Q: What does r2SCAN give for a neutral vacancy on the Ga sublattice (site 2 of 3) in Al2Ga8Zn (#123) (33-atom supercell, referenced to the pure elements) (remark: doubtful)?
A: The formation energy is 0.05 eV.

Q: What does AM05 give for a neutral vacancy on the Se sublattice (site 2 of 2) in Cd4MgSe2Te3 (#8) (30-atom supercell, referenced to the pure elements) (remark: doubtful: it includes the strain energy of another functional's geometry)?
A: The formation energy is 2.94 eV.

Task: estimate the r²SCAN+D3(BJ) result for a neutral vacancy on the Hf sublattice (site 1 of 2) in ordered Hf0.75Zr0.25Ru (#47) (32-atom supercell, referenced to the pure elements).
Answer: formation energy 4.46 eV

Q: What does PBEsol give for a neutral vacancy on the P sublattice (site 4 of 6) in ordered Ga0.875Al0.125P (#6) (32-atom supercell, referenced to the pure elements)?
A: The formation energy is 3.58 eV.

Task: estimate the SG4 result for a neutral Tl antisite on the Ca site in CaTl3 (#221) (supercell size: 32 atoms, chemical potential limit: Ca-rich) (remark: doubtful: it includes the strain energy of another functional's geometry).
Answer: formation energy 1.66 eV

Task: estimate the SevenNet-l3i5 (machine-learned potential) result for a neutral vacancy on the Au sublattice in AuLaOS (#67) (32-atom supercell, referenced to the pure elements).
Answer: formation energy 0.32 eV

Task: estimate the PET-OMat-S+D3(BJ) (machine-learned potential) result for a neutral S vacancy (site 4 of 4) in Sn5S4Se6 (P3m1) (45-atom cell, from the pure elements).
Answer: formation energy 1.46 eV

Q: What does r2SCAN give for a neutral Pd vacancy in LaPdBi2 (C2/m) (32-atom cell, from the pure elements)?
A: The formation energy is 0.72 eV.

Q: What does HSE06 give for a neutral vacancy on the Y sublattice in Hf2N3Y2 (#12) (35-atom supercell, referenced to the pure elements) (remark: doubtful: it includes the strain energy of another functional's geometry)?
A: The formation energy is 3.90 eV.

Task: estimate the HSE06 result for a neutral vacancy on the Si sublattice (next to 4 Hf, 1 Nb and 4 Si) in HfNbSi6Ti (#8) (36-atom supercell, referenced to the pure elements) (remark: doubtful: it includes the strain energy of another functional's geometry).
Answer: formation energy 2.34 eV

Q: What does PET-OMat-S (machine-learned potential) give for a neutral vacancy on the Nb sublattice (8-fold site) in Nb6RhW (#139) (32-atom supercell, referenced to the pure elements)?
A: The formation energy is 2.90 eV.

Q: What does MS0 give for neutral interstitial As in AsCa2Cu2Sb (#187) (24-atom supercell, referenced to the pure elements) (remark: doubtful: it includes the strain energy of another functional's geometry)?
A: The formation energy is 1.74 eV.

Q: What does PBEsol give for neutral interstitial Sr in In7MgSr2 (#115) (40-atom supercell, referenced to the pure elements)?
A: The formation energy is 1.52 eV.

Q: What does r2SCAN give for neutral interstitial Te in AsLa2Te (#123) (32-atom supercell, referenced to the pure elements)?
A: The formation energy is 1.04 eV.

Q: What does r²SCAN+rVV10 give for neutral interstitial O in ordered Sn0.125Ge0.125Si0.75 (#156) (32-atom supercell, referenced to the pure elements)?
A: The formation energy is -2.95 eV.

Q: What does HSE06 give for a neutral Sb vacancy (next to 4 Al) in GaAl4As2Sb3 (P1) (40-atom cell, from the pure elements) (remark: doubtful: it includes the strain energy of another functional's geometry)?
A: The formation energy is 3.71 eV.